Calculations on TaMo2B2 [P4/mbm] with r²SCAN yield an average Bader volume of Ta of 12.9 Å³, an average Bader volume of Mo of 13.4 Å³ and an average Bader volume of B of 9.5 Å³. With r²SCAN, we obtain for the 193Ir Mössbauer spectrum of IrNiLa2O6 [P-1] an Ir Mössbauer isomer shift with respect to iridium metal of -1.03 mm/s. With r²SCAN, we obtain for Zn2Ni15Y2 [R-3m] a mean net atomic charge of Y from Bader analysis of 1.76 e, a mean net atomic charge of Ni from Bader analysis of -0.27 e and a mean net atomic charge of Zn from Bader analysis of 0.26 e. Calculations on Sn3Sr [R-3m] with r²SCAN yield a mean net atomic charge of Sr from Bader analysis of 1.35 e and a mean net atomic charge of Sn from Bader analysis of -0.45 e. Calculations on LaTlNaCl5 [C2/c] with r²SCAN+rVV10 yield an EFG Vzz (Na) of 0.52 ×10²¹ V/m², an EFG asymmetry parameter η at the Na site of 0.70, a magnitude of the Na quadrupole coupling constant of 1.32 MHz, a highest Na NQR frequency of 0.711 MHz, an EFG Vzz (Tl) of -12.2 ×10²¹ V/m² and an EFG asymmetry parameter η at the Tl site of 0.49. Calculations on AuIrNb6 [Pm-3] with r²SCAN yield a mean net atomic charge of Nb from Bader analysis of 0.67 e, a mean net atomic charge of Ir from Bader analysis of -2.20 e and a mean net atomic charge of Au from Bader analysis of -1.85 e. With r²SCAN, we obtain for orthorhombic lanthanum tantalate an EFG Vzz (La) of 20.6 ×10²¹ V/m², an EFG asymmetry parameter η at the La site of 0.20, a magnitude of the La quadrupole coupling constant of 102 MHz, a highest La NQR frequency of 21.9 MHz, an EFG Vzz (Ta) of -9.61 ×10²¹ V/m² and an EFG asymmetry parameter η at the Ta site of 0.22. Calculations on V2P3O11 [P-1] with HSE06 yield a maximum absolute site-projected moment within V spheres of 1.50 μB.